First-principles data

| formula | space group | case | functional | electron-phonon coupling constant λ | electrons' mean free path at 300 K [nm] |
|---|---|---|---|---|---|
| NbNi | P21/m | on the lattice of MoNi | PBEsol | 0.660 | 3.542 |